Task: estimate the HSE06+rVV10 on r2SCAN+rVV10 geometries result for one Bi atom on a free-standing 1H-WSe2 sheet with an isolated W vacancy (where it lands from above, in a periodic sheet of 80 atoms).
Answer: highest occupied eigenvalue aligned to the electrostatic vacuum potential on the atom's side -4.87 eV and E_LUMO − E_vac (atom side) -3.97 eV

Q: What does scalar-relativistic PBE0 give for an isolated neutral Ni–Tc atom pair (lowest electronic state found, relative to the separate atoms) (remark: not checked against measurements)?
A: The two-body interaction energy at 0.7 Å separation is 545.1 eV, the two-body interaction energy at 0.8 Å separation is 307.5 eV, the two-body interaction energy at 0.9 Å separation is 180.7 eV, the two-body interaction energy at 1 Å separation is 108.3 eV, the two-body interaction energy at 1.1 Å separation is 65.08 eV and the two-body interaction energy at 1.2 Å separation is 38.92 eV.

Task: estimate the HSE06 result for H_i in a-In-Ga-Zn-O (In:Ga:Zn = 2:2:1) (remark: a learned potential made the glass; not checked against measurements; the RPA puts such levels lower in energy).
Answer: between-sample standard deviation of the +1/-1 thermodynamic transition level, with each charge state at its energetically most favorable site and the -1 state restricted to the hydride 0.11 eV

Q: What does r2SCAN give for a Zn atom (bonded to 4 O; to 5 O without the defect; 3.12 Å from the defect) at interstitial H (charge -1; as a hydroxyl; nearest metals Ga at 2.6 Å, Ga at 2.6 Å, Zn at 3.1 Å, Zn at 3.1 Å and Zn at 3.2 Å) in a-InGaZnO4 cooled at a rate of 3 × 10¹² K/s (remark: not checked against measurements; a learned potential made the glass; metals trap two of the electrons, and in HSE06 such forms are almost never as stable as charge +1; includes a lasting rearrangement of the glass; without the cell's charged background, about 0.2 eV higher per unit of positive charge; with the core hole its sign may differ)?
A: The initial-state zinc 1s core-electron binding energy minus its mean value in the film without defects is 0.29 eV and the Zn 1s binding energy shift without final-state effects, relative to the same atom in the absence of the defect is 0.31 eV.

Task: estimate the PBEsol on rescaled r2SCAN geometries result for a freestanding 0.22 nm thick membrane with (111) surface orientation, made of elemental rhodium (Rh) [Fm-3m, cubic] (1 atomic layer, 300 K, current along [10-1]) (remark: not checked against measurements).
Answer: ballistic conductance per unit width 9.62 G₀/nm, area-normalized ballistic conductance 3.42 ×10¹⁵ S/m², ballistic G/A as a fraction of the bulk value 1.47, ratio of electrical conductivity to that of the bulk for a common constant relaxation time 1.51 and G↑/(G↑ + G↓) in the ballistic limit (↑ = majority spin) 32 %

Task: estimate the harmonic transition-state theory on rev-vdW-DF2 result for BH2* dissociation to BH* + H* at the (10-11) surface of ruthenium (remark: this method missed its lab check on barriers).
Answer: base-10 logarithm of the forward reaction rate constant in s⁻¹ at 200 °C 12.3, base-10 logarithm of the forward reaction rate constant in s⁻¹ at 300 °C 12.5, base-10 logarithm of the forward reaction rate constant in s⁻¹ at 400 °C 12.6 and 300 °C reverse rate constant per site at unit coverages, log10(k/s⁻¹) 8.9

Q: What does ωB97M-V//ωB97X-D3(BJ) give for the electron-attachment-induced cleavage of vapor-phase SiF2(NH2) into neutral SiF(NH2) and the atomic fluorine anion (remark: not checked against measurements)?
A: The minimum energy thermochemically required for the reaction at 0 K is 1.01 eV.

Task: estimate the CCSD(T)//ωB97X-D3(BJ) result for the reaction ClF3(g) + e⁻ → ClF2⁺(g) + F(g) + 2e⁻ (remark: not checked against measurements).
Answer: minimum energy thermochemically required for the reaction at 0 K 12.67 eV

Task: estimate the HSE06 (relaxed in HSE06) result for O vacancy in amorphous In–Zn–O with a cation ratio In:Zn of 1:3 (153-atom sample no. 6) (remark: a learned potential made the glass; not checked against measurements; corrected for the glass's own relaxation).
Answer: macroscopic migration barrier, highest saddle on the easiest long-range path minus deepest-site energy, q = +2 1.52 eV

Task: estimate the LAK ΔSCF on r2SCAN geometries result for an O atom (neighbours Zn at 1.94 Å (which has 4 O), In at 2.15 Å (5 O), Zn at 2.16 Å (5 O), In at 2.24 Å (5 O); 3.34 Å from the defect) at an O vacancy holding one H (charge +1; as H on metal; the missing O was bonded to 1 In and 2 Zn; nearest metals Zn at 2.0 Å, Zn at 2.2 Å, In at 2.5 Å, Zn at 3.0 Å and In at 3.1 Å) in amorphous InGaZnO_x (In/Ga/Zn molar ratio 2/1/3) (remark: not checked against measurements; a learned potential made the glass; without the cell's charged background, about 0.2 eV higher per unit of positive charge).
Answer: O 1s core-level binding energy shift relative to the O average in the defect-free film -0.33 eV

Task: estimate the scalar-relativistic r2SCAN result for an isolated neutral As–Sr atom pair (lowest electronic state found, classical scattering by the repulsive part of the potential, As striking Sr at rest, by laboratory energy) (remark: not checked against measurements).
Answer: nuclear stopping cross section at 186 eV 422 eV Å², nuclear stopping cross section at 557 eV 762 eV Å², nuclear stopping cross section at 1855 eV 1350 eV Å² and nuclear stopping cross section at 5565 eV 2130 eV Å²

Task: estimate the r2SCAN+rVV10 result for the reaction O-H* + PH3 → O-PH2* + H2 on methylated a-SiO2 slab modeling SiOCH, bearing 2.8 Si-CH3 groups and 1.4 OH groups per nm² (1.45 nm² cell) (remark: one patch of a glass that a learned potential made; the slab may have a lower form).
Answer: H-H separation at the saddle point (bond formed in the reaction) 1.12 Å, dTS(P–O) of the bond formed in the reaction 1.97 Å, dTS(O–H) of the bond cleaved in the reaction 1.13 Å, dTS(P–H) of the bond cleaved in the reaction 1.75 Å, lower limit on the imaginary-mode wavenumber at the TS 1343 cm⁻¹ and zero-point energy correction to the transition-state energy relative to the separated reactants -0.07 eV